DFT results

β-germanium(IV) nitride, +3% biaxial (0001) strain at constant perpendicular cell length by GGA-PBEsol (remark: doubtful) -> mh* (harmonic average over directions) 2.954 m_0
Ga3Al2As5 (R3m) by GGA-PBEsol -> mh* (harmonic average over directions) 0.131 m_0
BaSrTi2O6 (Fm-3m), -4.5% uniaxial strain along [111], other dimensions held by BLYP -> mh* (harmonic average over directions) 1.154 m_0
HfBr2, sheet by r²SCAN (remark: doubtful) -> mh* (harmonic average over directions) 0.767 m_0
yttrium monoaluminate (No. 74) by mBJ (remark: doubtful) -> mh* (harmonic average over directions) 1.206 m_0
AgHgAsS3 (No. 9), biaxially strained by -0.5% in the (001) plane by mBJ -> mh* (harmonic average over directions) 1.320 m_0
CuGa2Al3O8 (P1) by r²SCAN (remark: doubtful) -> mh* (harmonic average over directions) 6.007 m_0
SrSc2B2O7 (No. 155) by GGA-PBEsol (remark: doubtful) -> mh* (harmonic average over directions) 4.729 m_0